Calculated properties

| Crystal | Symmetry | System | Theory | Remark | Result |
|---|---|---|---|---|---|
| cubic ReO3 | Pm-3m | neutral Re vacancy, 32-atom cell | MS2 | - | density of states within about 0.4 eV of the Fermi energy 0.386 states/eV per atom |
| IrSr₃LiO₆ | R3̄c | - | DFT (PBEsol) | - | density of states within about 0.4 eV of the Fermi energy 0.375 states/eV per atom; degree of spin polarisation around E_F -55.14 %; maximum spin magnetic moment on a single atom 0.806 μB |
| NbTiSi₄ | F222 | Zr_{Ti}, 16.7% Zr-doped | DFT (PBE) | - | density of states within about 0.4 eV of the Fermi energy 0.281 states/eV per atom |
| Ru3Cu | P-6m2 | Ag substituting for Cu, 25% Ag | SCAN | - | density of states within about 0.4 eV of the Fermi energy 0.724 states/eV per atom |
| TiWN | P31m | neutral Ti interstitial, 27-atom cell | DFT (PBE) | - | density of states within about 0.4 eV of the Fermi energy 0.534 states/eV per atom |
| Rh₅Y | P6/mmm | - | DFT (PBEsol) | - | density of states within about 0.4 eV of the Fermi energy 1.233 states/eV per atom |
| Zr₃NbO₈ | Pmm2 | - | r2SCAN meta-GGA | doubtful | density of states within about 0.4 eV of the Fermi energy 0.296 states/eV per atom |
| WMoN2 | Pmn21 | O substituting for N (next to 5 Mo and 1 W), 6.25% O | DFT (PBEsol) | - | density of states within about 0.4 eV of the Fermi energy 0.425 states/eV per atom |
| Mo₃B₂ | P4/mbm | neutral Bᵢ, 30 atoms/cell | DFT (PBE) | - | density of states within about 0.4 eV of the Fermi energy 0.535 states/eV per atom |
| ordered Ge₀.₅Si₂Sn₀.₅C₂ | Cm | neutral Cᵢ, 30 atoms/cell | r2SCAN meta-GGA | doubtful: the average over energy may be far from the value at the Fermi level itself, and can even change the other way | density of states within about 0.4 eV of the Fermi energy 0.033 states/eV per atom |
| Ge₂SiC | P3m1 | - | GFN1-xTB (tight binding) | - | density of states within about 0.4 eV of the Fermi energy 0.121 states/eV per atom |
| BaPd2PAs | P4mm | - | DFT (PBE) | doubtful | density of states within about 0.4 eV of the Fermi energy 0.398 states/eV per atom |